Calculated properties

HSE06-D3(BJ)//r2SCAN+rVV10 predicts that the reaction Sc(CH3)* + F* + CH4(g) → Sc(CH3)2* + HF(g) at a top Sc atom (originally bonded to 6 F) on ScF3(100) at its sixfold site (1.62 nm² cell) (remark: not checked against measurements) has a reaction energy of the ligand's uptake of 2.97 eV. ωB97M-V/C-PCM//B3LYP-D4 with no outer waters predicts that the aqueous-phase ligand substitution [Mn(H$_2$O)$_6$]²⁺ + C$_2$O$_4$²⁻ → [Mn(C$_2$O$_4$)(H$_2$O)$_4$] + 2 H$_2$O (ligand, in any protonation state: oxalate) (remark: the same calculation in ωB97M-V/SMD missed its lab check) has a log10 K$_{assoc}$ at T = 25 °C of 18.9. rev-vdW-DF2 gives an adlayer of N(CH3)2 on Si-terminated tetragonal MoSi2(112) (1.24 nm² cell) a work function at a coverage of 0.8 per nm² of 4.23 eV, an average net Bader charge on each adsorbate at 0.8 nm^-2 of -0.73 e, a work function at a coverage of 1.6 per nm² of 4.01 eV, an average net Bader charge on each adsorbate at 1.6 nm^-2 of -0.74 e, a work function at a coverage of 2.4 per nm² of 3.90 eV and an average net Bader charge on each adsorbate at 2.4 nm^-2 of -0.74 e. r²SCAN gives Ir-Al divacancy in IrAl in Pm-3m (remark: this method missed its lab check on diffusion in compounds; a lower path may exist) a barrier height for migration of 2.96 eV and an E$_m$ relative to the lowest metastable minimum on the path of 2.64 eV. r2SCAN+rVV10 predicts that an isolated Zn adatom on Ta(110) has a minimum adatom–Ta distance in the ground-state adsorption geometry of 2.65 Å, a vertical adatom height in the most favourable adsorption site, referenced to the clean surface's outermost atom of 1.99 Å, a Bader charge at the preferred adsorption site of -0.23 e and an absolute Hirshfeld spin moment of the adatom at its most stable site of 0.00 Bohr magnetons. r2SCAN-D4/SMD//B3LYP-D4 predicts that the aqueous-phase reaction of F⁻ with Si(GeH$_3$)(OH)$_2$-H (SiGe cluster model) that breaks the Si-H bond (3 further explicit waters, etchant at 1 mol/L, associative path) (remark: this method missed its lab check) has a relative Gibbs energy of the post-reaction complex (25 °C, separated reactants as zero) of -73.9 kJ mol⁻¹. RPBE//rev-vdW-DF2 gives cyclo[CH(O)CH$_2$CHCHCHCH]* + O* → cyclo[CCH$_2$CH(O)CHCHCH]* + OH* on Mo(110) (remark: not checked against measurements) a reaction energy with each species adsorbed separately of 0.75 eV. a collision-limit estimate on r2SCAN-D4//PBE0-D3(BJ) with Lindemann falloff gives the gas-phase reaction RuCl2(CO)3 → RuCl(CO)3 + Cl (remark: not checked against measurements) a log k upper limit (base 10, k in s⁻¹) at 300 °C and 100 Pa N$_2$ of -11.3. r2SCAN+rVV10 gives the reaction O-H* + HfCl4 → O-HfCl3* + HCl (first ligand exchange) on GaAs(110) surface terminated by one OH per top-layer Ga and one H per top-layer As (1.35 nm² cell) (remark: this method missed its lab check on barriers) a barrier height referenced to the adsorbed state of 0.60 eV, a TS energy vs. separated reactants of -1.14 eV, a barrier for the back reaction of the adsorbed products of 0.03 eV and a max(E$_j$ − E$_i$) over all states i and later states j of the reaction path, including the desorbed state of 0.78 eV. rev-vdW-DF2 predicts that *SiH$_3$Cl → *SiH$_3$ + *Cl on C54-TiSi$_2$(111) (Si-terminated) has a Si-Cl bond length in the transition state (breaking bond) of 2.58 Å, an imaginary frequency of the transition state (magnitude, rigid slab) of 112 cm⁻¹, a q$_{Bader}$(ads) at the TS of -0.61 e and an E$_{ZPE}$(TS) − E$_{ZPE}$(IS) of -0.04 eV. HSE06 on r2SCAN geometries predicts that an O atom (bonded to 3 In and 1 Ga; 2.76 Å from the defect) at interstitial H (charge +1; as a hydroxyl; nearest metals Ga at 2.4 Å, Ga at 2.4 Å, In at 2.9 Å, In at 3.1 Å and Ga at 3.1 Å) in amorphous indium gallium zinc oxide with an atomic ratio of In:Ga:Zn = 2:2:1 (remark: such values missed their lab check; a learned potential made the glass) has an oxygen-17 quadrupolar coupling C_Q of 2.94 MHz. r2SCAN-D4/SMD//B3LYP-D4 with 12 explicit outer waters gives aqueous complex formation ([Hg(NH$_3$)$_2$(H$_2$O)$_2$]^2+ + NH$_3$ = [Hg(NH$_3$)$_3$(H$_2$O)$_2$]^2+) (remark: the same calculation in ωB97M-V/SMD missed its lab check; the method's mean absolute error on like measurements is 1.9 log units) a log10 K$_{assoc}$ at T = 25 °C of 2.1. r2SCAN with semicore states gives an O atom (bonded to 3 Ga at 1.85 to 1.90 Å) (the higher in coupling of 2 such) in amorphous indium gallium zinc oxide with an atomic ratio of In:Ga:Zn = 2:3:1 (defect-free, quenched sample 1) (remark: such values missed their lab check; a learned potential made the glass) an oxygen-17 quadrupolar coupling C_Q of 6.11 MHz. rev-vdW-DF2 predicts that the surface reaction CH$_2$CHCHCH$_2$O_ads → CH$_2$CHCHCHO_ads + H_ads on single-crystal Ir(211) (remark: this method missed its lab check) has a reaction barrier measured from the adsorbed reactant of 0.69 eV. ωB97M-V/SMD//B3LYP-D4 with no outer waters predicts that the aqueous conversion of [Zn(CN)(H2O)5]⁺ (octahedral, singlet, ligand bound by 1 C) to [Zn(CN)(H2O)4]⁺ (trigonal bipyramidal, singlet, ligand bound by 1 C) (balanced by liquid water; ligand, in any protonation state: cyanide) (remark: not checked against measurements) has a standard Gibbs energy change at 25 °C of -2.5 kJ mol⁻¹. RPBE-D3//r2SCAN+rVV10 gives HF adsorbed on the clean m-HfO$_2$($\bar{1}$11) surface (coverage 0.76 per nm², reacted: split into F (on Hf) and H (on O), 1 F-H bond opened) (remark: not checked against measurements) a reactive adsorption energy from the gas (negative if exothermic) of -1.81 eV. r2SCAN+rVV10 predicts that MgO(111) pre-hydroxylated to 13.1 bridging OH per nm², with 8.7 HF per nm² subsequently adsorbed (0.92 nm² cell) (remark: a rebuilt layer, which a real surface needn't reach) has an avg. Bader partial charge, added F on 3 Mg of -0.91 e and a mean F-Mg bond distance for added F coordinated to 3 Mg of 1.987 Å. LAK ΔSCF on r2SCAN geometries gives an O atom (neighbours In at 2.11 Å (which has 4 O), In at 2.11 Å (6 O), In at 2.12 Å (6 O); 2.83 Å from the defect) at an O vacancy holding one H (charge -1; as H on metal; the missing O was bonded to 2 In and 1 Ga; nearest metals In at 1.8 Å, In at 2.1 Å, Ga at 2.1 Å, In at 3.7 Å and Ga at 3.7 Å) in a-InGaO (In:Ga = 1:1) (remark: not checked against measurements; a learned potential made the glass; metals trap two of the electrons, and in HSE06 such forms are almost never as stable as charge +1; without the cell's charged background, about 0.2 eV higher per unit of positive charge) an O 1s core-level binding energy shift relative to the O average in the defect-free film of -0.97 eV. r2SCAN+rVV10 gives a regular Si-O bond near the interface of amorphous SiO2 on amorphous InGaZnO4 (model 2) (0.8 Å into the amorphous SiO2 from interface 2, total charge 0, reaction: Si-O + H2O → Si-OH + H-O) (remark: one path at one site in one model; an end point may not be fully relaxed; the path dips below its end; not checked against measurements) a ΔE = E$_{final}$ − E$_{initial}$ of 0.93 eV. HSE predicts that H at an interstitial site near the interface between HfO$_2$/SiO$_2$ and strained Si$_{0.75}$Ge$_{0.25}$(001) (in-plane lattice parameter of Si) (0.4 Å into the Si0.75Ge0.25 from interface 4, the lower (001) face of Si0.75Ge0.25 against SiO2, bonded to 2 Si at charge +1, bonded to 1 Si at charge -1) (remark: one site in one model) has a total spin moment in charge state -1 of 0.00 Bohr magnetons, a nearest-neighbour distance of the H atom (H–Si), q = -1 of 1.547 Å and a q$_{IAO}$(H), charge state -1 of -0.23 e. r2SCAN+rVV10 predicts that the reaction SiH4(g) + Cl* → H* + SiH3Cl(g) (exchange with a surface group; the two bonds swap partners) at a surface Ge atom on Cl/Ge(001)-(2×1) (2.56 nm² cell) (remark: not checked against measurements) has an E$_{ads}$ before reaction (negative = bound) of -0.12 eV, a ΔE$_{rxn}$ from the separated reactants to the separated products of -0.24 eV, a reaction energy to the adsorbed product state, referenced to the separated reactants, before desorption of -0.38 eV and a desorption energy of the gas-phase product of 0.14 eV. HSE06 on r2SCAN+rVV10 geometries predicts that the 8-formula-unit anatase TiO$_2$ supercell with 1 Hf substituted for Ti (stress-free) (remark: the same calculation in r2SCAN+rVV10 missed its lab check; these methods wrongly put other TiO2 phases below rutile) has a relative phase energy E − E(rutile) of -90.9 meV per formula unit. r2SCAN+rVV10 predicts that HfCl$_4$ on the fully Si–OH terminated Si(111) surface (coverage 0.87 per nm², intact) (remark: an idealized termination; some Bader basins are ill defined) has a Bader net charge on the adsorbed molecule or its fragments of -0.04 e. r2SCAN with semicore states predicts that a Ga atom (bonded to 5 O at 1.86 to 2.09 Å) in amorphous indium gallium zinc oxide with an atomic ratio of In:Ga:Zn = 2:1:1 (defect-free, quenched sample 7) (remark: such values missed their lab check; a learned potential made the glass) has a ⁷¹Ga quadrupole coupling constant (C_Q) of -18.9 MHz.